Computed values

Formula & Space group & Case & Method & Remark & Result \\
\hline
Ti2Nb3Fe & R-3m & - & DFT (PBEsol) & - & elastic-constant Debye temperature T$_{D}$ 365.7 K \\
rubidium indium oxide RbInO$_{2}$ & R$\bar{3}$m, rhombohedral & - & DFT (PBEsol) & - & electron effective mass 0.28 m_0 \\
Zr$_{3}$CoNi$_{2}$Al$_{3}$ intermetallic & P$\bar{6}$2m, hexagonal & - & DFT (PBEsol) & - & mean density of states in a window of roughly ±0.2 eV centred on E$_{F}$ 0.710 states/eV per atom \\
Mg4IrAuIn2 & P-6m2 & - & DFT (PBEsol) & without LO-TO splitting & highest phonon wavenumber at q = 0 (without LO–TO splitting) 298 cm-1 \\
hafnium sulfide HfS & I4$_{1}$md, tetragonal & - & r2SCAN meta-GGA & - & theoretical E$_{gap}$ 0.15 eV \\
CaGeO$_{3}$ perovskite & Pnma, orthorhombic & biaxial ε$_{∥}$ = -2.25%, (100) plane & HISS & - & theoretical E$_{gap}$ 5.24 eV \\
strontium magnesium zinc fluoride SrMgZn$_{2}$F$_{8}$ & Cmmm, orthorhombic & - & DFT-LDA & doubtful & hole eff. mass (directional harmonic avg.) 4.931 m_0 \\
CuMo$_{5}$ intermetallic & Cmmm, orthorhombic & - & r2SCAN meta-GGA & - & atomic volume 15.2 Å3/atom \\